DFT results

According to r²SCAN ΔSCF on r²SCAN+rVV10 geometries, a surface Hf atom (bonded to 7 O, and to Cl of the adsorbate; 3.3 Å below the adsorbate-free surface's top heavy atom) beside intact adsorbed SiMeCl3 on amorphous HfO2 with 6.7 OH per nm² (coverage 0.84 per nm²) (remark: its lab check passed, but had no case like this; one small patch, and a learned potential made the glass; at best metastable, as a reacted form is lower; a bond of the surface opens; less sure for a transition metal in a compound) has a binding energy offset of the hafnium 4f7/2 photoemission peak from the substrate's own peak of 0.44 eV, an initial-state contribution to the Hf 4f7/2 core-level shift relative to the substrate peak of 0.44 eV and a Hf 4f7/2 core-level shift from the substrate line (final-state part only) of 0.00 eV.